## trigonal TlFe3TiO7 (P312)
r2SCAN+U results
site magnetic moment (max.): 3.94 μB
saturation magnetization: 0.00 T
ferromagnetic stabilization energy relative to the lowest competing magnetic order: -237.6 meV per magnetic atom